Calculated properties

- Ag₃In₂La in C2/m, no. 12: r2SCAN Re εr at 633 nm wavelength -9.1, imaginary part of the dielectric function at 633 nm 22
- Co₆La₅ in Cmmm, no. 65: r2SCAN atomic volume 23.3 Å^3/atom
- HfPt₅Sc₄ in P4/mmm, no. 123: r2SCAN wavelength at the reflectance minimum 450 nm, reflectivity at the dip wavelength 13 %
- Pd₈Ti₂V in C2/m, no. 12: r2SCAN mean atoms-in-molecules (AIM) basin volume for Ti 9.4 Å^3, mean atoms-in-molecules (AIM) basin volume for V 10.6 Å^3, mean atoms-in-molecules (AIM) basin volume for Pd 16.9 Å^3
- Ge₄RuZn in I4/mcm, no. 140: r2SCAN Ge 4p PDOS per atom integrated over occupied states 2.7, centroid of the occupied Ge 4p PDOS (EF = 0) -4.45 eV
- HfZn₁₂ in I4/mmm, no. 139: r2SCAN EFG tensor eigenvalue Vzz for Hf -1.16 ×10²¹ V/m², Hf quadrupolar asymmetry parameter ηQ 0.00, abs(CQ) for Hf 94.2 MHz, highest ν_NQR(Hf) 20.2 MHz
- RbSbSe₂ in P1̄, no. 2: r2SCAN+rVV10 shifted to the HSE06 gap calculated energy difference ΔE (absorption onset minus band gap) 0.16 eV, direct absorption edge (α = 10 μm⁻¹) 2.63 eV, direct optical absorption coefficient α at λ = 589 nm 0.00 per μm, photovoltaic efficiency limit of a 0.5 μm film from direct optical transitions 14.5 %
- C8H10FNO4 in C2: r2SCAN+rVV10 EFG tensor eigenvalue Vzz for N 2.68 ×10²¹ V/m², N quadrupolar asymmetry parameter ηQ 0.48, abs(CQ) for N 1.33 MHz, highest ν_NQR(N) 1.15 MHz, EFG tensor eigenvalue Vzz for F 27.6 ×10²¹ V/m², F quadrupolar asymmetry parameter ηQ 0.01